Calculated properties

DFT (LDA) gives CdSn4O5 [I-4m2] (on the lattice of CdZn4O5) a density of states N(E) averaged over approximately EF ± 0.2 eV of 0.208 states/eV per atom.